1. As7Cu4NO32Sr8 (Pm, no. 6): r2SCAN+U cell volume per atom 15 A^3/atom